## tetragonal Zr₂AuAl₂ (P4/mbm)
N12 results
electronic DOS in a window of about ±0.2 eV centered on the Fermi energy: 0.367 states/eV per atom

## tetragonal Si₃CGe₂ (I4̄m2), uniaxial strain ∥ [110]: -2.4%
r2SCAN results
mean atomic volume: 17 Å3/atom

## orthorhombic Rb₂TlNO₄ (Imm2)
r²SCAN+D3(BJ)-ATM results
mean atomic volume: 17 Å3/atom

## cubic RhAsSe (P2₁3), under an applied pressure of 10 GPa
DD-RSH-CAM results
computed min. direct gap: 1.936 eV